Computed values

Task: estimate the DFT (r2SCAN) result for MoSi$_{2}$ in No. 180 (C40 crystal, stretched in the [0001] direction, cell otherwise free to relax) (remark: treated as a metal, though r2SCAN gives it a small gap; past the first instability in r2SCAN).
Answer: true axial stress σ$_{t}$ under 15% tensile strain 31.1 GPa, true axial stress σ$_{t}$ under 17.5% tensile strain 33.2 GPa, true axial stress σ$_{t}$ under 20% tensile strain 34.8 GPa, true axial stress σ$_{t}$ under 22.5% tensile strain 35.8 GPa, true axial stress σ$_{t}$ under 25% tensile strain 36.4 GPa and true axial stress σ$_{t}$ under 27.5% tensile strain 36.5 GPa

Task: estimate the HSE06 on r2SCAN+rVV10 geometries result for HfS$_{2}$ in No. 164 (1T polytype, uniaxial tension along [10$\bar{1}$0], all other stress components relaxed) (remark: past the first instability in r2SCAN+rVV10; on a coarse k-mesh that may miss the band edges).
Answer: electronic gap at the ideal-strength point (r2SCAN+rVV10) 1.41 eV

Task: estimate the DFT (r2SCAN) result for Ge at the Rh/β-Si$_{3}$N$_{4}$ coincidence phase boundary, (111) plane of Rh against (0001) plane of β-Si$_{3}$N$_{4}$ (substitutional solute on the Rh sublattice at 0.8 Å from the interfacial plane, 1.56 nm² per solute, 25:3 supercell matching, rotation 30°, in-plane strain in Si$_{3}$N$_{4}$ of 2% and 2%) (remark: not checked against measurements; an idealized interface, with no sites tried inside the Si3N4).
Answer: E$_{seg}$ relative to a substitutional site in bulk Rh (negative if bound) -0.10 eV

Q: What does r2SCAN+rVV10 give for the reaction Cu(acac)2 → Cu(acac)* + acac* (dissociative adsorption) on clean Ir(111) (periodic surface cell, 1.02 nm²) (remark: not checked against measurements; a bond of the adsorbed molecule has already changed)?
A: The pre-reaction adsorption energy, negative when bound is -3.15 eV.

Task: estimate the rev-vdW-DF2 result for an ordered monolayer of the carboxylic acid C8H8O2 (R-COOH → RCOO* + H*, R = benzyl, H* on a surface anion) on pristine (10$\bar{1}$0) surface of wurtzite ZnO (areal density 3.98 nm⁻², 2-molecule supercell) (remark: this kind of calculation missed its lab check; such changes were mostly too negative).
Answer: WF shift vs. uncoated substrate (flat-band vacuum-level step) -0.43 eV

Task: estimate the rev-vdW-DF2 result for an ordered monolayer of the phosphonic acid C10H6F17O3P (R-PO(OH)2 → RPO3H* + H*, R = 1H,1H,2H,2H-perfluorodecyl, H* on a surface anion) on bare monoclinic ZrO2(001) (2.48 molecules per nm², 2 per cell) (remark: this kind of calculation missed its lab check; protons moved, so the layer isn't quite the equation's product; includes a rearrangement of the surface).
Answer: monolayer thickness (top atom of the uncoated surface to top atom of the molecules, excluding H) 11.0 Å

Task: estimate the DFT (r2SCAN) result for magnesium solute at the Σ5 (210)[001] coincidence-site-lattice symmetric tilt boundary in bcc tungsten (solute at its minimum-energy site, area per solute 0.90 nm²).
Answer: distance from the Mg solute to the nearest W atom 2.89 Å, Bader partial charge of the Mg impurity atom 1.59 e and Voronoi volume of the Mg solute 19.6 Å3

Q: What does HISS give for a single O vacancy near where noncrystalline Al$_{2}$O$_{3}$ meets the (11$\bar{2}$0) face of ZnO (2.4 Å into the ZnO from interface 2, site bonded to 4 Zn) (remark: one site in one model; a metastable level in HSE06; not converged with the cell's size; the same calculation in HSE06 missed its lab check)?
A: The defect transition level (+2/+1) above E$_{V}$ of ZnO is 2.79 eV and the defect transition level (+1/0) above E$_{V}$ of ZnO is 2.43 eV.

Task: estimate the hybrid DFT (HSE06) result for N hopping between interstitial positions in θ-Al$_{2}$O$_{3}$ (path: the lowest for long-range travel along one line, charge -3) (remark: not checked against measurements).
Answer: E$_{m}$ 1.45 eV

Task: estimate the PBEsol on HSE06 geometries result for Hf incorporated on the Al sublattice adjacent to Zr incorporated on the Al sublattice (HfAl–ZrAl) in wurtzite AlN in No. 186 (charge -1, spin 1/2, about Cs symmetry, nucleus: Zr with 5 N at 2.11 to 2.67 Å, part of the defect and with the most spin).
Answer: N↑ − N↓ in the atom's Voronoi cell 0.307 electrons

Q: What does HSE06 on r2SCAN geometries give for an In atom (bonded to 4 O; 3.60 Å from the defect) at an O vacancy with one H 3.6 Å away (charge -1; as H on metal; the missing O was bonded to 4 Zn; the metals nearest to the vacant site are Zn at 1.6 Å, In at 1.6 Å, Zn at 1.9 Å, Zn at 3.3 Å and Zn at 3.5 Å) in amorphous In-Ga-Zn oxide (In:Ga:Zn = 1:3:6) (remark: such values missed their lab check, which had only other elements; a learned potential made the glass; metals trap two of the electrons, and in HSE06 such forms are almost never as stable as charge +1; the sign means little, as η is near 1)?
A: The ¹¹⁵In quadrupolar coupling constant C_Q is 266 MHz.

Q: What does hybrid DFT (HSE06) give for Lu on Hf's site next to Si on Hf's site in monoclinic HfO2 in P21/c (charge 0, spin 1/2, about C1 symmetry, nucleus: O with 1 Si at 1.74 Å, 1 Hf at 2.24 Å and 1 Lu at 2.85 Å, 2.12 Å from the atom with the most spin) (remark: a lower, rearranged state exists)?
A: The smallest-magnitude principal value of the ¹⁷O hyperfine tensor is 9.88 MHz, the intermediate-magnitude principal value of the ¹⁷O hyperfine tensor is 10.3 MHz, the oxygen-17 hyperfine interaction tensor eigenvalue farthest from zero is -225 MHz and the core spin-polarisation contribution to A$_{iso}$(¹⁷O) is 66.9 MHz.

Q: What does r2SCAN+rVV10 give for an O vacancy near the a-HfO$_{2}$/monolayer-WSe$_{2}$ interface (molecular O$_{2}$ reference state, Fermi level at E$_{v}$ of the WSe$_{2}$ monolayer, site bonded to 3 Hf lying 2.0 Å into amorphous HfO$_{2}$ from interface 1) (remark: one site in one model; not checked against measurements)?
A: The ΔE$_{f}$, charge state +1 is 5.47 eV and the ΔE$_{f}$, charge state 0 is 6.86 eV.

Q: What does DFT (PBEsol) give for randomly distributed O interstitials in Si$_{2}$Ti in No. 63 (concentration of 12.1 per 100 host sites) (remark: the interstitials may not be on their most stable site; a cell changed shape, which a film might not allow)?
A: The energy change per interstitial if started instead on the site found by a later DFT search is 0.06 eV.

Task: estimate the DFT (r2SCAN) result for an O atom (bonded to 1 In, 1 Ga and 1 Zn; 3.14 Å from the defect) at an O vacancy with one H 2.9 Å away (charge -1; as H on metal; the missing O was bonded to 2 In, 1 Ga and 1 Zn; the metals nearest to the vacant site are Ga at 1.6 Å, In at 1.9 Å, Zn at 2.3 Å, In at 2.3 Å and Zn at 3.0 Å) in amorphous oxide with a metal composition of In:Ga:Zn = 2:1:1 (remark: not checked against measurements; a learned potential made the glass; it may ionize in a larger cell; metals trap two of the electrons, and in HSE06 such forms are almost never as stable as charge +1; without the cell's charged background, about 0.2 eV higher per unit of positive charge; with the core hole its sign may differ).
Answer: ΔE$_{B}$(O 1s, initial state) with respect to the pristine-film O average 0.23 eV and ΔE$_{B}$(O 1s, initial state) with respect to the same site in the defect-free cell -0.06 eV

Task: estimate the r2SCAN+rVV10 on rescaled rev-vdW-DF2 geometries result for subsurface interstitial O under the stepped Ru(10-15) surface (the most weakly bound atom of an adsorbed layer of 4.9 O atoms/nm² (5 per cell), with the others left on the surface, most stable site 2.15 to 4.3 Å deep) (remark: the same calculation in rev-vdW-DF2 missed its lab check on pure metals).
Answer: energy relative to adsorbed O 3.89 eV

Task: estimate the rev-vdW-DF2//r2SCAN+rVV10 result for the removal of one surface atom as Ni(g) on initially bare NiSi(010), in the setting Pnma, whose b is the shortest axis, after adsorbing 14.2 N per nm² (1.13 nm² cell) (remark: not checked against measurements; a rebuilt layer, which a real surface needn't reach; an upper bound; the starting surface has a lower form).
Answer: lowest removal energy found among the sites, with any ligands supplied by the surface 4.95 eV

Q: What does DFT (r2SCAN) give for an O atom (bonded to 1 In and 3 Zn; to 1 In and 2 Zn without the defect; 3.93 Å from the defect) at interstitial H (charge +1; as a hydroxyl; nearest metals Zn at 2.2 Å, Zn at 2.3 Å, Zn at 2.5 Å, Zn at 2.7 Å and Zn at 2.7 Å) in amorphous ternary oxide containing indium and zinc in a mole ratio of 1 to 3 (remark: such values missed their lab check; a learned potential made the glass)?
A: The ¹⁷O quadrupole coupling constant (C_Q) is 3.62 MHz and the EFG asymmetry parameter η is 0.09.

Task: estimate the rev-vdW-DF2//r2SCAN+rVV10 result for the etch step (*Si)GeBr3 + H(g) → *Si• + GeHBr3(g) (H• breaking the last Ge-Si back bond, from the Ge side) on Si(111) capped by a monolayer of H, one on each topmost Si (1.15 nm^2 surface supercell) (remark: r2SCAN+rVV10 missed its lab check on barriers; its electronic state is in doubt; semilocal DFT tends to lower or remove radicals' barriers).
Answer: E$_{TS}$ − E$_{products}$(ads) 0.99 eV

Task: estimate the DFT (PBEsol) result for polar orthorhombic (Pca21) HfO2 with La on 6.25% of the cation sites and H on 3.12% of the anion sites (stress-free, one quasi-random Hf30La2O62H2 cell) (remark: not checked against measurements).
Answer: a-axis length 5.252 Å, b 5.048 Å and unit-cell dimension along the c axis 5.079 Å

Q: What does DFT (PBEsol) give for O at the fcc Au Σ5 (310)[001] symmetric tilt GB (Γ = 1/0.54 atoms/nm²) (remark: only its sign in r2SCAN was checked against measurements; may depend strongly on the coverage)?
A: The solute-induced change in the work of separation per solute atom in the Rice-Wang model, lowest-energy site on either fracture surface (negative = embrittling) is -1.04 eV.

Task: estimate the r2SCAN on HSE06 geometries result for N incorporated on the O sublattice adjacent to Zn incorporated on the In sublattice (NO–ZnIn) in bixbyite In$_{2}$O$_{3}$ (charge -1, spin 1/2, on the In site with 6 O at a mean 2.19 Å, about C1 symmetry, nucleus: In with 1 N at 2.11 Å and 5 O at 2.20 to 2.23 Å, 2.11 Å from the atom with the most spin).
Answer: quadrupolar coupling constant C$_{Q}$ of ¹¹⁵In -208 MHz and N↑ − N↓ in the atom's Voronoi cell -0.008 electrons

Q: What does HSE06 (relaxed in HSE06) give for hydrogen interstitial defect in a-In-Zn-O, In/Zn = 1/2 (156-atom model no. 3) (remark: a learned potential made the glass; the activation energy is too high, to judge by measurements)?
A: The migration energy for long-range transport measured from the global-minimum site, charge state +1 is 1.30 eV.

Q: What does DFT (r2SCAN) give for an O atom (bonded to 3 In; 3.28 Å from the defect) at an O vacancy (charge 0; the missing O was bonded to 3 In and 1 Ga; nearest metals Ga at 1.6 Å, In at 2.1 Å, In at 2.3 Å, In at 2.6 Å and In at 3.2 Å) in amorphous In-Ga oxide (In:Ga = 1:1) (remark: not checked against measurements; a learned potential made the glass; with the core hole its sign may differ)?
A: The ΔE$_{B}$(O 1s, initial state) with respect to the pristine-film O average is -0.31 eV and the ΔE$_{B}$(O 1s, initial state) with respect to the same site in the defect-free cell is 0.14 eV.

Task: estimate the PBEsol on r2SCAN geometries result for Ru-site V in amorphous Ru$_{72}$B$_{28}$ (mean of the per-site values) (remark: the same calculation in r2SCAN missed its lab check; a learned potential made the glass; sites were chosen for an easy hop of the host's atom).
Answer: excess activation energy of vacancy-mediated hopping over Ru's own (hop barrier difference less vacancy binding) -0.19 eV

Q: What does HSE06 on r2SCAN geometries give for an O atom (neighbours Ga at 1.85 Å (which has 4 O), Ga at 1.90 Å (4 O), Zn at 1.92 Å (4 O); 2.28 Å from the defect) at an O vacancy (charge 0; the missing O was bonded to 1 In, 1 Ga and 2 Zn; nearest metals In at 1.5 Å, Zn at 1.8 Å, Ga at 2.0 Å, Zn at 2.5 Å and Ga at 3.6 Å) in amorphous oxide with a metal composition of In:Ga:Zn = 1:3:2 (remark: such values missed their lab check; a learned potential made the glass)?
A: The ¹⁷O quadrupole coupling constant (C_Q) is 5.38 MHz and the EFG asymmetry parameter η is 0.59.

Task: estimate the RPBE on rescaled r2SCAN geometries result for brittle cleavage along a (111) sheet of Ag solutes occupying Cu lattice sites in Cu in No. 225 (6.03 Ag atoms/nm² (1 per 3 primitive surface cells), charge-neutral supercell, cleaved between atomic layers 2.06 Å apart) (remark: the same calculation in r2SCAN missed its lab check).
Answer: change in relaxed cleavage energy per silver atom (energy of segregation from the crystal to the cleaved surface, negative means embrittlement) -0.47 eV and relative change in relaxed W$_{sep}$ vs. the pure crystal -19.1 %

Task: estimate the DFT (r2SCAN) result for Zn2SnO4 (P4122) with Ti on 6.25% of the Zn sites (1.5×10²¹ cm⁻³) (periodic array of neutral dopants, site beside 6 O, at the undoped r2SCAN lattice, site symmetry 2, no spin-orbit coupling) (remark: not checked against measurements; the Fermi level is uncertain).
Answer: electron Fermi energy referenced to the conduction band edge 1.351 eV

Task: estimate the PW6B95-D3(BJ)//ωB97X-D3(BJ) result for the gas-phase abstraction Cu(iPr-amd) + NH$_{2}$ → Cu(CH$_{3}$CH(CH$_{3}$)NC(CH$_{3}$)NC(CH$_{3}$)CH$_{3}$) + NH$_{3}$ (iPr-amd: N,N'-diisopropylacetamidinate) (remark: the same calculation in ωB97M-V missed its lab check on transition metals' reaction enthalpies).
Answer: Δ$_{r}$H(298 K) -118.5 kJ/mol

Q: What does r2SCAN+rVV10 give for layered hexagonal (held flat) AlN with Mg on 12.5% of the cation sites and Zr on 12.5% of the cation sites, with the dopants filling adjacent basal planes in turn (relaxed lattice, Al$_{36}$Mg$_{6}$Zr$_{6}$N$_{48}$ simulation cell)?
A: The Bader charge of Mg (average) is 1.71 e, the Bader charge of Al (average) is 2.51 e, the Bader charge of Zr (average) is 2.31 e and the Bader charge of N (average) is -2.39 e.

Task: estimate the B3LYP-D4/C-PCM result for Si–Ge bond cleavage in Si(OH)$_{3}$-Ge(SiH$_{3}$)$_{3}$ (a cluster model of SiGe) by HF$_{2}$⁻ in aqueous solution (associative attack at 1 molar etchant, with 3 more water molecules included explicitly) (remark: this method missed its lab check; ωB97M-V's barriers for Ge and SiGe are far above those from measured etch rates).
Answer: Gibbs free energy rise ΔG (25 °C, between the two barrier-defining points of ωB97M-V) 55.0 kJ/mol

Task: estimate the rev-vdW-DF2 result for the band of the bend of OH bonded to Si (7 modes per cell) at the reacting site before the step O-H* + Hf(NMe2)4 → O-Hf(NMe2)3* + HNMe2 on 4H-SiC(0001), with one OH on each top Si atom (1.0 nm² cell) (remark: an idealized termination).
Answer: intensity-weighted ⟨ν̃_harm⟩ 1026 cm-1